First-principles data

At the the mean of r²SCAN and BEEF-vdW level, O/Co(0001) (ε = -3.5%) shows an energy of adsorption of oxygen at 1/4 ML surface coverage of -2.40 eV, a differential adsorption energy of oxygen on going from 1/4 to 1/2 monolayer of -1.38 eV, an E_ads(O) from 1/2 to 1 ML of -0.36 eV, a work function change at 1/4 ML of 0.85 eV, a ν(O–surface) at 1/4 ML coverage of 529 1/cm and a surface–subsurface layer swap energy with adsorbed O of 0.00 eV/atom.
At the r²SCAN (VASP) level, oxygen on Pd(111) at +1% strain shows an energy of adsorption of oxygen at 1/4 ML surface coverage of -1.55 eV and a ν(O–surface) at 1/4 ML coverage of 429 1/cm.
At the the mean of r²SCAN and BEEF-vdW level, oxygen adsorbed on +2%-strained Al(111) with a subsurface Mg layer (remark: a layer is far from its own lattice) shows an energy of adsorption of oxygen at 1/4 ML surface coverage of -4.45 eV, a work function change at 1/4 ML of -0.04 eV and a surface–subsurface layer swap energy with adsorbed O of 0.024 eV/atom.
According to r²SCAN (VASP, free layers: 2, k points: 12, layers: 4, spin orbit: False), oxygen on a monolayer of Zr on Hf on Zr(0001) at +2% strain has an energy of adsorption of oxygen at 1/4 ML surface coverage of -6.33 eV and a ν(O–surface) at 1/4 ML coverage of 437 1/cm.
At the r²SCAN (VASP, free layers: 2, k points: 12, layers: 4) level, O/Ru(0001) (ε = -2%) shows an energy of adsorption of oxygen at 1/4 ML surface coverage of -2.89 eV and a work function change at 1/4 ML of 0.18 eV.
According to BEEF-vdW (VASP, free layers: 2, layers: 4), O/Re(0001) (ε = -3%) has an energy of adsorption of oxygen at 1/4 ML surface coverage of -3.20 eV, a differential adsorption energy of oxygen on going from 1/4 to 1/2 monolayer of -3.05 eV and an E_ads(O) from 1/2 to 1 ML of -2.66 eV.
At the HSE06 (VASP, free layers: 2, layers: 4) level, the monolayer Rh/Os(0001) surface with adsorbed oxygen shows an energy of adsorption of oxygen at 1/4 ML surface coverage of -1.59 eV, a differential adsorption energy of oxygen on going from 1/4 to 1/2 monolayer of -1.23 eV and a work function change at 1/4 ML of 0.62 eV.
At the RPA (VASP, free layers: 2, k points: 12, layers: 4) level, O/Cu(111) (ε = +9%) shows an energy of adsorption of oxygen at 1/4 ML surface coverage of -2.10 eV and a differential adsorption energy of oxygen on going from 1/4 to 1/2 monolayer of -0.87 eV.
At the HSE06 (our DFT code, cutoff ev: 500, k points: 12, vacuum ang: 18) level, O adsorbed on monolayer Tc on Ir/Re(0001) under +6% strain shows an energy of adsorption of oxygen at 1/4 ML surface coverage of -3.81 eV and a work function change at 1/4 ML of 0.21 eV.
At the the mean of r²SCAN and BEEF-vdW level, O/Tc(0001) shows an energy of adsorption of oxygen at 1/4 ML surface coverage of -3.60 eV, a differential adsorption energy of oxygen on going from 1/4 to 1/2 monolayer of -3.36 eV, an E_ads(O) from 1/2 to 1 ML of -2.78 eV, a work function change at 1/4 ML of 0.33 eV, a ν(O–surface) at 1/4 ML coverage of 506 1/cm and a surface–subsurface layer swap energy with adsorbed O of 0.00 eV/atom.
According to r²SCAN (VASP, four layers), oxygen chemisorbed on a one-atom-thick molybdenum overlayer on the (110) face of tungsten at +1 percent strain has an energy of adsorption of oxygen at 1/4 ML surface coverage of -4.50 eV and a ν(O–surface) at 1/4 ML coverage of 484 1/cm.
According to the mean of r²SCAN and BEEF-vdW, oxygen on a monolayer of Pt on Au(111) at +2% strain has an energy of adsorption of oxygen at 1/4 ML surface coverage of -1.73 eV, a differential adsorption energy of oxygen on going from 1/4 to 1/2 monolayer of -1.19 eV, an E_ads(O) from 1/2 to 1 ML of 0.1 eV, a work function change at 1/4 ML of -0.02 eV, a ν(O–surface) at 1/4 ML coverage of 348 1/cm and a surface–subsurface layer swap energy with adsorbed O of 0.40 eV/atom.